H-covered Ge(111), neutral S atom on Ge's site, 1.25 nm² cell
functional: RPBE//r2SCAN+rVV10
remark: r2SCAN+rVV10 missed its lab check
segregation energy from the eighth atomic layer to the top atomic layer, with that site's H gone to the gas as ½ H₂ (negative if favourable): -1.38 eV